Formula & Space group & Functional & Remark & Calculated band gap [eV] \\
\hline
Yb2MgIrO6 & R-3 & HSE & - & 1.05 \\
magnesium zirconium nickel antimonide (MgZrNi2Sb2) & I-42d, No. 122 & HSE & - & 0.41 \\
rubidium holmium thulium selenide (Rb2HoTmSe4) & P2/m, No. 10 & HSE & 4f levels left out & 2.73 \\
K3ReH8 & I-42m & HSE & - & 3.60 \\
lithium barium plutonium oxide (LiBa3Pu2O9) & Cm, No. 8 & HSE & - & 2.51 \\
Ruddlesden–Popper Sr4Cr3O10 & - & HSE & - & 2.05 \\
Ca2GaSbP & P21/m & HSE & - & 0.00 \\
lanthanum cobalt nickel phosphide (La2CoNi3P4) & P-4m2, No. 115 & r²SCAN & - & 0.00 \\
C10H17N3PbS2 & P-1 & HSE & - & 2.89 \\
K4Cu4OCl10 & C2/c & r2SCAN+U & - & 1.61 \\
potassium aluminum titanium oxide (KAlTiO4) & P31c, No. 159 & HSE & - & 6.01 \\
TlReO2F4 & P-42_1m, No. 113 & HSE & - & 3.80 \\
K3RuO4F & I4/mcm & HSE & - & 2.70 \\
In3ThCl7 & Cm & HSE & - & 3.38 \\
MgNiRh4In2 intermetallic & P4/mmm, No. 123 & HSE & - & 0.00 \\
potassium thallium cobalt chloride (KTl3Co2Cl8) & P-3m1, No. 164 & HSE & - & 4.48 \\